Calculations on Y2MoCrSi2C in Cm with r2SCAN yield a fractional change in magnetic moment per fractional change in volume of 6.08 and a hydrostatic bulk modulus of 124 GPa.
Calculations on Ti6RhZn5 in Immm with r2SCAN yield a fractional change in magnetic moment per fractional change in volume of 5.52 and a hydrostatic bulk modulus of 125 GPa.